[r2SCAN] orthorhombic SmO2H2Cl (Pnma): vibrational free energy (50 K) = 136 meV/atom, vibrational free energy (100 K) = 134 meV/atom, vibrational free energy (200 K) = 124 meV/atom, vibrational free energy (298 K) = 108 meV/atom, vibrational free energy (600 K) = 27 meV/atom, vibrational free energy (1000 K) = -130 meV/atom
[r2SCAN+rVV10] MgMn3Te4 (P-4m2), at 300 K: frequency below which heat is carried (50%) = 26 cm-1, frequency below which heat is carried (90%) = 55 cm-1